Calculated properties

Calculations on the point defect Cu_i (q = 0) in NaAgV2O4F4 (space group P2/c) (supercell of 48 atoms) with HSE06 yield a calculated gap between filled and empty levels of 0.397 eV, a net spin moment of the cell of 1 μB and a largest spin moment on one atom of 0.559 μB. With HSE06, we obtain for P substituting for Sn (6-fold site) in a sheet of Sn2O3 (1 in 12) a calculated gap between filled and empty levels of 0.000 eV. With PBEsol, we obtain for the point defect V_Cd (q = 0) (site 5 of 8) in ordered CdS0.125Se0.125Te0.75 (space group R3m) (supercell of 48 atoms) a calculated gap between filled and empty levels of 0.000 eV. Calculations on SbP (space group R3m) with r²SCAN+D3(BJ) yield a calculated gap between filled and empty levels of 0.000 eV. Calculations on the point defect Nb_Hf (site 3 of 4) in ordered HfS0.25Se1.75 (space group Pm) (substitution level 1/8) with LDA yield a calculated gap between filled and empty levels of 0.000 eV. With rVV10, we obtain for the point defect V_Te (q = 0) (next to 3 Mo) in ordered W0.25Mo0.75S1.5Te0.5 (space group Pm) (supercell of 24 atoms) a calculated gap between filled and empty levels of 0.070 eV. Calculations on the point defect Hg_Ag in Rb2AgFeF6 (space group Fm-3m) (substitution level 1/4) with B1WC (remark: not the ground state) yield a calculated gap between filled and empty levels of 0.878 eV and a largest spin moment on one atom of 4.251 μB. With M08-HX, we obtain for P substituting for Se in Al2TeSe4 (space group I4/m) (1 in 16) a calculated gap between filled and empty levels of 2.674 eV, a net spin moment of the cell of 1 μB and a largest spin moment on one atom of 0.600 μB. With HSE06, we obtain for the point defect Bi_Ge in Ag2In2GeSe6 (space group Cc) (substitution level 1/4) a calculated gap between filled and empty levels of 0.000 eV. With optB88-vdW, we obtain for a neutral Ge vacancy (site 3 of 7) in Ge7Si7C2 (space group Cm) (32-atom cell) a calculated gap between filled and empty levels of 0.000 eV. Calculations on the point defect Te_P in a sheet of LiAlP2S6 (substitution level 1/8) with HSE06 yield a calculated gap between filled and empty levels of 1.267 eV, a net spin moment of the cell of 1 μB and a largest spin moment on one atom of 0.287 μB. With HSE06+D3(BJ), we obtain for the point defect V_Mo (q = 0) (next to 4 Se and 2 Te) in ordered W0.25Mo0.75Se1.75Te0.25 (space group Pm) (supercell of 24 atoms) a calculated gap between filled and empty levels of 0.000 eV.